Bi2IrNi4Ta (No. 123); DFT-r2SCAN; density: 10.85 g/cm³; energy above competing phases: 44 meV/atom; cohesive energy: 4.99 eV/atom; states at Fermi level: 0.38 per eV per atom
AlTi$_2$S$_6$ (P$\bar{3}$1m, trigonal); vdW-DF3-opt2; density: 3.13 g/cm³; energy above competing phases: 106 meV/atom; states at Fermi level: 0.33 per eV per atom
Co10AlB3 (Fm-3m); DFT-r2SCAN; density: 7.79 g/cm³; energy above competing phases: 65 meV/atom; cohesive energy: 5.09 eV/atom; states at Fermi level: 0.92 per eV per atom
La2InAlO6 (P21/c); DFT-r2SCAN; density: 6.85 g/cm³; energy above competing phases: 37 meV/atom; cohesive energy: 6.26 eV/atom
YAsS (Cmce, orthorhombic); DFT-r2SCAN; density: 5.21 g/cm³; energy above competing phases: 9 meV/atom; cohesive energy: 5.11 eV/atom; states at Fermi level: 0.00 per eV per atom
MgNb4O8 (F-43m); DFT-r2SCAN; density: 5.55 g/cm³; cohesive energy: 6.45 eV/atom
Bi$_3$Cu$_4$O$_4$S$_4$ (I4/mmm, tetragonal); r2SCAN+rVV10; density: 7.19 g/cm³; energy above competing phases: 103 meV/atom; cohesive energy: 3.91 eV/atom; states at Fermi level: 0.63 per eV per atom
LaInTiO$_5$ (Pnma, orthorhombic); DFT-r2SCAN; density: 5.72 g/cm³; energy above competing phases: 104 meV/atom; cohesive energy: 6.13 eV/atom
ZrTaN$_2$ (P6$_3$/mmc, hexagonal), non-spin-polarized; DFT-r2SCAN; density: 11.09 g/cm³; cohesive energy: 7.29 eV/atom; states at Fermi level: 0.451 per eV per atom
Cr$_2$(CN$_2$)$_3$ (R$\bar{3}$c, rhombohedral); DFT-r2SCAN; density: 3.05 g/cm³; energy above competing phases: 51 meV/atom; cohesive energy: 5.59 eV/atom
Rb$_2$CaSnO$_4$ (I$\bar{4}$, tetragonal); r2SCAN+rVV10; density: 4.11 g/cm³; energy above competing phases: 83 meV/atom; cohesive energy: 4.42 eV/atom
YAgScGaO$_5$ (P31m, trigonal); DFT-r2SCAN; density: 5.49 g/cm³; energy above competing phases: 45 meV/atom; cohesive energy: 5.88 eV/atom
Rb$_2$TiO$_3$ (Cmce, orthorhombic); DFT-r2SCAN; density: 3.71 g/cm³; energy above competing phases: 6 meV/atom; cohesive energy: 5.07 eV/atom
NbMoC (P4/nmm, tetragonal); DFT-r2SCAN; density: 8.55 g/cm³; energy above competing phases: 20 meV/atom; cohesive energy: 6.99 eV/atom; states at Fermi level: 0.53 per eV per atom
SrY$_2$Zr$_6$N$_9$ (P$\bar{3}$m1, trigonal); DFT-r2SCAN; density: 6.64 g/cm³; energy above competing phases: 6 meV/atom; cohesive energy: 6.72 eV/atom; states at Fermi level: 0.24 per eV per atom
SrNdScGeO$_6$ (Pc, monoclinic); DFT-r2SCAN; density: 6.16 g/cm³; energy above competing phases: 18 meV/atom